{"formula": "bare (0001) surface of α-Al₂O₃", "case": "surface Al atom (bonded to 3 O, and to Cl of the adsorbate; 0.4 Å above the adsorbate-free surface's top heavy atom; one of 2 alike) beside the adsorbed product of the step HfCl3* → HfCl2* + Cl* (earlier: HfCl4 dissociates at its bond to Cl), areal coverage of 0.73 per square nanometer", "xc": "HSE06 ΔSCF on r²SCAN+rVV10 geometries", "remark": "its lab check passed, but had no case like this; the product may have lower forms", "core-level Al 2p3/2 binding-energy shift (relative to the substrate's own line) [eV]": 0.49}
{"formula": "the reaction NHN* → N2* + H* on N-terminated ε-TaN(10-11)", "xc": "r²SCAN+rVV10//rev-vdW-DF2", "remark": "the same calculation in rev-vdW-DF2 missed its lab check", "activation barrier from the adsorbed reactant [eV]": 1.42}
{"formula": "elementary step AlH₂Cl* + * → AlH₂* + Cl* on Mo(110)", "xc": "harmonic transition-state theory on r²SCAN+rVV10//rev-vdW-DF2", "remark": "the same calculation in rev-vdW-DF2 missed its lab check on barriers; no saddle, as the path falls straight to the products", "log10 of the forward rate constant in s⁻¹ (200 °C)": 11.9, "log10 of the forward rate constant in s⁻¹ (300 °C)": 12.0, "log10 of the forward rate constant in s⁻¹ (400 °C)": 12.0, "log10 of the backward rate constant in s⁻¹ (300 °C, per site at unit coverages)": 10.1, "log10 of the reaction probability per collision from the gas (300 °C)": 0.0}
{"formula": "L12 Al₃Lu", "case": "DFT-r2SCAN optimised crystal structure", "xc": "PBEsol + Boltzmann transport with a constant mean free path", "remark": "the same calculation in r2SCAN missed its lab check", "ordinary weak-field Hall coefficient at 295 K (negative if electron-like) [×10⁻¹⁰ m³/C]": -1.38}
{"formula": "the fourth transition state in the aqueous cleavage of the Al-O bond of Al(OH)2(H2O)-OSi(OH)3 (a cluster model of a silicate of Al) by HF2⁻", "case": "3 further explicit waters, etchant at 1 mol/L, a path on which the metal first binds the new group; at this point: Al-O breaks", "xc": "B3LYP-D4/C-PCM", "Al-O distance (bond to the leaving group) [Å]": 2.641, "magnitude of the imaginary frequency [cm-1]": 66}
{"formula": "the reactant complex of the gas-phase reaction WCl5 + SiH(OSiH3)3 → WHCl4 + SiCl(OSiH3)3", "case": "doublet; second reactant: a molecular model of a hydride; surface modeled: silica", "xc": "PBE0-D3(BJ)//ωB97X-D3(BJ)", "remark": "not checked against measurements; strong spin-orbit coupling is left out", "enthalpy at 298 K relative to the separated reactants [kJ/mol]": -51.4}
{"formula": "zinc-blende BP", "sg": "F4̄3m, cubic", "case": "tungsten on the boron site, defect density 1e20 cm-3, +1 charge state, 2 unpaired spins, electron-phonon scattering not included", "xc": "HSE06 (partly with r²SCAN force constants) + T-matrix and Boltzmann transport", "remark": "the same calculation in r2SCAN missed its lab check on dopants that give free carriers; leaves out scattering by the defect's spin or reorientation; from a small supercell, whose images affect the defect strongly", "reduction of the lattice thermal conductivity at 300 K [%]": 79, "added thermal resistivity at 300 K [m K/kW]": 7.0}
{"formula": "H at the Mo(110)/β-Si₃N₄(0001) coincidence interface", "case": "lowest-energy site, one solute atom per 1.05 nm², 15:2 surface unit cell match, twist angle 19.5°, Si₃N₄ strain 3.6% and 1.5%", "xc": "r2SCAN", "remark": "an idealized interface, with no sites tried inside the Si3N4", "shortest H-Mo distance from the solute [Å]": 1.80, "shortest H-Si distance from the solute [Å]": 2.19, "Bader charge of the H solute [e]": -0.37, "Voronoi volume of the H solute [Å³]": 13.4}
{"formula": "layer of atomic O on the Al-terminated γ-TiAl(110) surface", "case": "indices of the four-atom cell, 4.4 O atoms/nm²", "xc": "RPBE on rescaled rev-vdW-DF2 geometries", "remark": "the same calculation in rev-vdW-DF2 missed its lab check on pure metals", "mean adsorption energy per O atom (O taken from gaseous H2O minus H2, negative if exothermic) [eV]": -1.45}
{"formula": "bare TiC(100)", "case": "H2 adsorbed, 1.21 nm² cell", "xc": "r²SCAN+rVV10", "shortest distance from the molecule's H to the surface's Ti [Å]": 2.24, "net Bader charge of the adsorbed molecule [e]": -0.02}
{"formula": "a Si dangling bond (backed by one Ge, one O and one Si) near the interface of HfO2/SiO2 on Si0.75Ge0.25(001) strained to Si", "case": "0.6 Å into the Si0.75Ge0.25 from interface 1, the upper (001) face of Si0.75Ge0.25 against SiO2, total charge 0, reaction: Si• + H2S → Si-SH + H", "xc": "HISS", "remark": "one path at one site in one model; the released atom ends up bonded, not free; an end point may not be fully relaxed; more than one step, with one saddle converged; not checked against measurements", "energy of the transition state relative to the neutral dangling bond alone and H2S in the gas [eV]": 1.37}
{"formula": "wurtzite AlN", "case": "lanthanum on the aluminum site, 1 × 10²⁰ neutral defects per cubic centimeter", "xc": "PBEsol (partly with r²SCAN force constants) + T-matrix and Boltzmann transport", "remark": "the same calculation in r2SCAN missed its lab check; from a small supercell, whose images affect the defect strongly", "mean phonon-defect scattering rate from the force-constant change alone (2 THz) [ns⁻¹]": 2.5, "mean phonon-defect scattering rate from the force-constant change alone (3 THz) [ns⁻¹]": 23, "mean phonon-defect scattering rate from the force-constant change alone (4 THz) [ns⁻¹]": 200, "mean phonon-defect scattering rate from the force-constant change alone (6 THz) [ns⁻¹]": 140, "mean phonon-defect scattering rate from the force-constant change alone (8 THz) [ns⁻¹]": 110, "mean phonon-defect scattering rate from the force-constant change alone (12 THz) [ns⁻¹]": 38}
{"formula": "TaSi2", "sg": "P6222", "case": "neutral Si vacancy, rich limits set by the pure elements or spontaneous vacancies, ignoring other compounds", "xc": "optB86b-vdW on r²SCAN geometries", "remark": "not checked against measurements", "formation energy (Ta-rich) [eV]": 1.29, "formation energy (Si-rich) [eV]": 1.97}
{"formula": "(Mg, Ti)-codoped w-Al₀.₆₇Sc₀.₃₃N with Mg on 2.08% and Ti on 2.08% of cation sites", "case": "σ = 0, Al₃₀Sc₁₆TiMgN₄₈ SQS (one configuration), lowest path found for P reversal of 48 f.u., no constraint on the path", "xc": "r²SCAN+rVV10", "volume per cation site (at the transition state) [Å³]": 22.12, "c/a ratio (at the transition state)": 1.284, "theoretical band gap (at the transition state) [eV]": 1.87}
{"formula": "amorphous ternary oxide containing gallium and zinc in a mole ratio of 1 to 2", "case": "Zn atom (neighbours O at 1.86, 1.92 and 1.95 Å; nearest metal Zn at 2.73 Å; 2.51 Å from the defect) at an O vacancy (charge +2; the missing O was bonded to 4 Zn; nearest metals Zn at 2.1 Å, Zn at 2.4 Å, Zn at 2.5 Å, Zn at 2.9 Å and Ga at 3.0 Å)", "xc": "HSE06 ΔSCF on r²SCAN geometries", "remark": "not checked against measurements; a learned potential made the glass; includes a lasting rearrangement of the glass; without the cell's charged background, about 0.2 eV higher per unit of positive charge", "core-level Zn 2p binding-energy shift (relative to its element's mean in the defect-free film) [eV]": 0.70}
{"formula": "Si₂Ge≡Si• defect at a HfO₂/SiO₂ dielectric on Si₀.₅Ge₀.₅(001) pseudomorphic to Si", "case": "0.6 Å into the Si0.5Ge0.5 from interface 4, the lower (001) face of Si0.5Ge0.5 against SiO2, total charge 0, reaction: Si• + H2 → Si-H + H", "xc": "LC-ωPBE", "remark": "one path at one site in one model; the released atom ends up bonded, not free; the same calculation in HSE06 missed its lab check", "energy of the initial state relative to the neutral dangling bond alone and H2 in the gas [eV]": 0.30, "reaction energy from separated reactants to separated products [eV]": 1.07}
{"formula": "tetragonal (P42/nmc) ZrO2 with Y on 6.25% of the cation sites and Nb on 6.25% of the cation sites", "case": "stress-free, one quasi-random Zr28Y2Nb2O64 cell", "xc": "HSE06", "remark": "not checked against measurements", "shortest edge of the pseudocubic cell [Å]": 5.083, "middle edge of the pseudocubic cell [Å]": 5.096, "longest edge of the pseudocubic cell [Å]": 5.208}
{"formula": "gas-phase reaction Si(CH3)3(N(CH3)2) + Si(NH2)(OSiH3)3 → Si(CH3)3(NH2) + Si(OSiH3)3(N(CH3)2)", "case": "second reactant: a molecular model of an amino group on oxide; surface modeled: silicon oxynitride", "xc": "ωB97X-D3(BJ)", "Si-N distance (new bond in the first product) [Å]": 1.73, "Si-N Mayer bond order (new bond in the first product)": 1.15, "Hirshfeld charge on the Si in the first product [e]": 0.41, "Si-N distance (new bond in the second product) [Å]": 1.69, "Si-N Mayer bond order (new bond in the second product)": 1.21, "Hirshfeld charge on the Si at the reaction site in the second product [e]": 0.57}
{"formula": "CuPd", "sg": "Pm3̄m, cubic", "case": "[001](110) slip", "xc": "RPBE on r²SCAN geometries", "remark": "not checked against measurements", "unstable stacking fault energy (relaxed only along the normal) [mJ/m²]": 833}
{"formula": "dissociative (e,2e) reaction of gas-phase CoO₂ leading to neutral CoO and the O⁺ ion", "xc": "B2GP-PLYP-D3(BJ)//ωB97X-D3(BJ)", "remark": "not checked against measurements; a ground state's spin is unsure; spin-contaminated", "thermochemical threshold energy at 0 K [eV]": 17.61}
{"formula": "β-Si3N4(0001) with 6.0 OH and 6.0 NH per nm²", "case": "etch step (*N)2(*NH)SiF + HF(g) + HF(g) → (*N)2SiF2···*NH2 + HF(g) (HF adding across the Si-N back bond (to *NH), with a second HF as the proton's relay), 1.50 nm² cell", "xc": "HSE06-D3(BJ)//r²SCAN+rVV10 with a CCSD(T) cluster correction", "remark": "not checked against measurements; the surface is metastable, as it has a lower form", "co-adsorption energy of both molecules before reaction (negative if bound) [eV]": -0.95, "reaction energy (from the separated reactants to the separated products) [eV]": 0.38, "reaction energy (from the separated reactants to the adsorbed products, before desorption) [eV]": -0.16, "desorption energy of the gaseous product [eV]": 0.55}
{"formula": "gas-phase reaction BiH2(OiPr) → BiH2(OH) + propene", "xc": "ωB97M-V//PBE0-D3(BJ)", "remark": "not checked against measurements", "activation enthalpy at 298 K (one step) [kJ/mol]": 249.6, "Gibbs energy of activation at 298 K and 1 bar (one step) [kJ/mol]": 247, "Gibbs energy of activation at 500 K and 1 bar (one step) [kJ/mol]": 246, "Gibbs energy of activation at 700 K and 1 bar (one step) [kJ/mol]": 244}
{"formula": "gaseous In(tBu)3", "case": "name: tris(tert-butyl)indium", "xc": "ωB97X-D3(BJ)", "Hirshfeld charge on the In atom [e]": 0.52, "Hirshfeld charge on each tert-butyl ligand [e]": -0.17}
{"formula": "monoclinic (P21/c) Hf0.5Zr0.5O2 with Gd on 6.25% of the cation sites and compensating vacancies on 1.56% of the O sites", "case": "clamped to the polar phase's (001) plane at +3% biaxial strain, in its own lowest orientation, one quasi-random Hf15Zr15Gd2O63 cell", "xc": "r²SCAN+rVV10", "mean Born effective charge of Gd [e]": 3.95, "mean Born effective charge of Hf [e]": 5.13, "mean Born effective charge of Zr [e]": 5.21, "mean Born effective charge of O [e]": -2.59}
{"formula": "bond cleavage in MoOBr₃* yielding MoOBr₂* and Br* on the Mo/N-terminated (001) facet of β-phase Mo₂N", "xc": "rev-vdW-DF2", "Mo-Br distance in the transition state (breaking bond) [Å]": 3.38, "magnitude of the transition state's imaginary frequency (rigid slab) [cm-1]": 54, "net Bader charge on the adsorbate in the transition state [e]": -1.31, "zero-point correction to the forward barrier [eV]": -0.01}
{"formula": "gas-phase dissociative electron attachment e⁻ + SiMeI → SiI⁻ + CH3", "xc": "r²SCAN-D4//ωB97X-D3(BJ)", "remark": "not checked against measurements", "thermochemical threshold energy at 0 K [eV]": 1.15}
{"formula": "reactant complex of the gas-phase reaction Ru(C2H5)Cp(CO) + SiF(OH)(OSiH3)2 → RuH(OSiF(OSiH3)2)(C2H5)Cp(CO)", "case": "singlet; second reactant: a molecular model of a silanol beside a fluoride; surface modeled: silica", "xc": "ωB97X-D3(BJ)", "H-O distance (bond that the reaction breaks) [Å]": 0.98, "H-O Mayer bond order (bond that the reaction breaks)": 0.87, "Ru-H distance (bond that the reaction forms) [Å]": 2.53, "Ru-H Mayer bond order (bond that the reaction forms)": 0.03, "Ru-O distance (bond that the reaction forms) [Å]": 3.49, "Ru-O Mayer bond order (bond that the reaction forms)": 0.00}
{"formula": "amorphous multicomponent oxide with In, Ga and Zn cations in a mole ratio of 3:1:1", "case": "O atom (bonded to 2 In, 1 Ga and 1 Zn; 3.15 Å from the defect) at interstitial H (charge +1; as a hydroxyl; nearest metals In at 2.4 Å, In at 2.8 Å, Zn at 2.8 Å, In at 2.8 Å and In at 2.9 Å)", "xc": "r2SCAN", "remark": "not checked against measurements; a learned potential made the glass; without the cell's charged background, about 0.2 eV higher per unit of positive charge; with the core hole its sign may differ", "initial-state O 1s binding-energy shift (relative to its element's mean in the defect-free film) [eV]": 0.17, "initial-state O 1s binding-energy shift (relative to the same atom without the defect) [eV]": -0.01}
{"formula": "h-BN", "sg": "P63/mmc", "case": "C on N's site, at the measured lattice, charge 0, spin 1/2, about D3h symmetry, nucleus: B with 3 N at 1.44 to 1.46 Å, 2.9 Å from the atom with the most spin, mean of 3 alike", "xc": "HSE06", "remark": "in a test radical the isotropic part was over 25% off the all-electron value", "isotropic ¹¹B hyperfine coupling a [MHz]": -1.31, "axial ¹¹B hyperfine coupling b (A∥ = a + 2b) [MHz]": -0.52}
{"formula": "Si(100)-(2×1), with one OH and one H on each dimer, and every OH on the same side of the row", "case": "surface O atom (bonded to H and Si, and to Hf of the adsorbate; 0.1 Å below the adsorbate-free surface's top heavy atom) beside intact adsorbed Hf(OMe)4, coverage 0.85 per nm²", "xc": "HSE06 ΔSCF on r²SCAN+rVV10 geometries", "remark": "its lab check passed, but had no case like this", "core-level O 1s binding energy (from the vacuum level of the adsorbate-free surface, calibrated to one measured line) [eV]": 537.41}
{"formula": "clean RuAl(110) surface", "case": "Cl atom (bonded to Sn, and to Ru of the surface; Cl-Sn 2.73 Å, Cl-surface Ru 2.48 Å) of intact adsorbed SnCl4, areal coverage of 1.00 per square nanometer", "xc": "PBEsol ΔSCF on r²SCAN+rVV10 geometries", "remark": "its lab check passed, but had no case like this; partly dissociated, with a bond stretched by over 18%; at best metastable, as a reacted form is lower", "core-level Cl 2p3/2 binding energy (from the Fermi level, calibrated to one measured line) [eV]": 198.02}
{"formula": "the reaction SiOCH(CH2N(CH3)2)(CH3)* → dmap* + Si* on Cu(111)", "case": "dmap: 1-dimethylamino-2-propoxide", "xc": "optB88-vdW//rev-vdW-DF2", "remark": "not checked against measurements", "reaction energy (each species adsorbed separately) [eV]": 0.74}